a-SiO₂ (4.1 OH/nm²), tetrakis(dimethylamido)hafnium adsorbed on a full inhibitor layer of tris(dimethylamino)(methyl)silane (bound by SiMe(NMe2)3 + H* → SiC5H15N2* + C2H7N; 1.4 per nm²), surface cell area 1.45 nm²; r²SCAN+rVV10 (remark: one patch of a glass that a learned potential made; the slab has a lower form); closest approach of the molecule's H to any surface O atom 2.28 Å; vertical distance of the precursor's Hf above the undisturbed layer's highest heavy atom 0.6 Å; q_Bader of the adsorbed molecule 0.02 e